Computed values

Within TASK, C₂LiN₃ (Cmcm) (remark: doubtful) is found to have a m_e* of 1.39 m₀.
Within mBEEF, As₂Pt₄Sb₂Zr₃ (I4̄2m) (remark: doubtful: it includes the strain energy of another functional's geometry) is found to have a ΔE_f of -1.03 eV per atom.
Within r2SCAN+D3(BJ), Hf₃S₃Se₂Te (Cm) (remark: doubtful: the gap is so narrow that the bands may be inverted) is found to have a hole conductivity effective mass (directional harmonic mean) of 0.448 m₀.
Within PBEsol, CrIr₃ (Pm3̄m) ([110], [001] shear strain component = +1.5%) is found to have a net magnetic moment μ of 0.28 μB/atom.
Within HSE06, Al₅Co₆Ga (Cmmm) ((001)-plane biaxial strain: -0.5%) is found to have a N(E) within ~0.4 eV of E_F of 0.259 states/eV per atom, a total energy per atom referenced to zero strain of 0.741 meV atom⁻¹ and a half-trace of the in-plane stress tensor (compression negative) of -2.134 GPa.
AlRh₂Ta (P4/mmm) was studied in HSE06, where its N(E) within ~0.2 eV of E_F equals 0.369 states/eV per atom, its average electron speed at the Fermi level equals 7.909 10⁵ m/s, its Hill shear modulus equals 119.0 GPa, its Hill Young's modulus E_H equals 307.1 GPa, its second-order elastic constant C11 equals 415.8 GPa and its second-order elastic constant C12 equals 144.6 GPa.
sodium hexafluoroiridate(IV) (P3̄1m) (at 7.5 GPa) was studied in HSE06, where its net magnetic moment μ equals 0.11 μB/atom.
Within r2SCAN+D3(BJ), 2H-tin disulfide (P3̄m1) ([11̄00], [112̄0] shear strain component = +3.6%) is found to have a m_e* of 0.43 m₀.
Within PBEsol, CoHg₃Ti₄ (P4/mmm) (remark: doubtful: it relaxed to a cell whose proportions differ from the given one's by over 8%) is found to have a wavenumber of the lowest-lying optical phonon at the Brillouin zone centre (negative if imaginary) of 31.63 cm⁻¹.
Within MACE-MPA-0 (machine-learned potential), AlPd₃ (P6₃/mmc) (remark: without LO-TO splitting) is found to have a highest phonon wavenumber at q = 0 (without LO–TO splitting) of 235 cm⁻¹.
AlInZr₄ (Pmma) was studied in HSE06, where its calculated band-gap energy equals 0.00 eV.
Within r2SCAN+D3(BJ), 1T-titanium diselenide (under uniaxial strain of -1.5% in the [11̄00] direction) is found to have a mean ε_trans of 0.358 %.
Within optPBE-vdW, Cu₁₁Ir (C2/m) is found to have an average volume per atom of 12.4 Å3/atom.
Within HSE06, Lu₂O₇TaY (Cmcm) ((001)-plane biaxial strain: +1.5%) is found to have an average volume per atom of 13.1 Å3/atom.
B₂GaGeHf₄ (P6̄m2) was studied in rSCAN (remark: doubtful: it includes the strain energy of another functional's geometry), where its ΔE_f equals -0.60 eV per atom.
Ga₂Ni₂Pb (P6₃/mmc) (at the lattice parameters of Pt₂PbGa₂) was studied in r2SCAN+rVV10, where its calculated band-gap energy equals 0.00 eV.